DFT results

* a-CaHfO3/4H-SiC insulator-semiconductor interface: r2SCAN with hybrid band edges (remark: a learned potential made the glass; this method failed a lab check: barrier for electrons) electron barrier 0.283 eV
* cubic CoSi2(110) on an orthorhombic Ca2Ga2O5(010) substrate: r2SCAN+rVV10 with HSE06 band edges (remark: this method failed a lab check: a barrier's change between two metals on one substrate) electron barrier 0.897 eV, hole barrier 3.11 eV
* cubic Ca(111) on a hexagonal CaIn2P2(0001) substrate: r2SCAN+rVV10 with HSE06 band edges (remark: this method failed a lab check: a barrier's change between two metals on one substrate) electron barrier 0.959 eV, hole barrier 0.182 eV
* orthorhombic SrRuO3(101) on a cubic TbN(100) substrate: r2SCAN+rVV10 with HSE06 band edges (remark: this method failed a lab check: a barrier's change between two metals on one substrate; 4f levels left out) electron barrier 0.203 eV, hole barrier 0.526 eV